Simulation summary

| Compound | Space group | Method | Volume per atom [Å³/atom] |
|---|---|---|---|
| Mg2Sc6CO | Fm-3m | GGA-PBEsol | 18.3 |